Computed values

HfNbCr4 (space group F-43m) by DFT-r2SCAN → lattice parameter a 6.980 Å, mass per unit volume 9.362 g/cm³, mean NN distance 2.607 Å, shortest Hf–X distance (X in the first shell) 2.894 Å, longest Hf–neighbour distance in the first coordination sphere 3.023 Å
InAl2NSb2 (space group Imm2) by HISS+SOC → computed energy band gap 0.00 eV
HfTaNbC2 (space group C2, No. 5) by r2SCAN+SOC → density of states within about 0.4 eV of the Fermi energy 0.302 states/eV per atom
MgO (space group R-3m) by GW (G0W0@r2SCAN) → computed lowest direct bandgap 6.785 eV; vs measured: MgO (magnesia, Fm-3m): band gap 7.8 eV